First-principles data

crystal, space group, system, theory, remark, result
CuAu-ordered AlGaN2, P-4m2, -, PET-MAD-S 1.6+D3(BJ) (machine-learned potential), -, average volume per atom 10.8 Å³/atom
rhombohedral Mg5Au intermetallic, R32, -, MACE-MPA-0 (machine-learned potential), -, enthalpy of formation -0.19 eV per atom
hexagonal europium silver indium arsenide Eu4Ag3InAs4, P-6m2, -, RPBE, -, total magnetic moment per atom 2.40 Bohr magnetons per atom
L12 FeNi3, Pm-3m, -4.5% biaxial (001) strain at constant perpendicular cell length, LDA, doubtful: it includes the strain energy of another functional's geometry, elastic strain energy -40.65 meV/atom
WS2, P42/mnm, -, PET-OMAD-S (machine-learned potential), -, lowest zone-centre optic mode frequency (negative when imaginary) 46.68 cm⁻¹
tetragonal lanthanum ruthenium nickel oxide La2RuNiO6, P4/mmm, -, PBEsol, -, volumetric mass density 7.659 g/cm3; mean nearest-neighbour (NN) spacing 2.062 Å; lattice parameter a 3.826 Å; c-axis lattice parameter 7.902 Å; mean distance between the ruthenium site and the 6 closest atoms 1.946 Å
trigonal Hf2Ta intermetallic, P-3m1, -, PBEsol, -, average volume per atom 20.6 Å³/atom
BiIn2SbTe6, R3m, +1% biaxial strain in the (001) plane, PBE+D3(BJ), -, "elastic strain energy 1.111 meV/atom; average in-plane normal stress (+ tensile, − compressive) 0.560 GPa"
monoclinic hafnium selenide HfSe2, P21/c, -, PBE, -, lowest zone-centre optic mode frequency (negative when imaginary) 47.67 cm⁻¹
hexagonal Ga2ZnGeO6, P-6m2, -, r²SCAN, -, enthalpy of formation -1.69 eV per atom
orthorhombic Zn3Cs2GeAs4, C222, -, PBE, -, enthalpy of formation -0.36 eV per atom
tetragonal neodymium zinc oxide Nd2ZnO4, I4/mmm, -, SevenNet-0 (machine-learned potential), without LO-TO splitting, highest optical phonon frequency at Γ 471 cm⁻¹
cementite (Fe3C), -, -2% axial strain in the [001] direction, LDA, -, average DOS within approximately ±0.4 eV of the Fermi level 0.800 states/eV per atom; spin polarisation near the Fermi level -26.11 %; maximum spin magnetic moment on a single atom 2.087 Bohr magnetons
orthorhombic HfSO5, Pnma, -, PBEsol, doubtful: it includes the strain energy of another functional's geometry, enthalpy of formation -2.31 eV per atom
orthorhombic hafnium tantalum nitride HfTaN2, Amm2, +3% axial strain in the [001] direction, PBEsol, -, average volume per atom 11.1 Å³/atom
tetragonal ordered CsPbCl1.5Br1.5, P-4m2, (001)-plane biaxial strain: +3%, PBE, -, lattice parameter a 6.054 Å; c-axis lattice parameter 11.63 Å; volumetric mass density 3.997 g/cm3; mean nearest-neighbour (NN) spacing 3.193 Å; shortest Cl–X distance (X in the first shell) 2.819 Å; longest Cl bond length in the first coordination shell 3.027 Å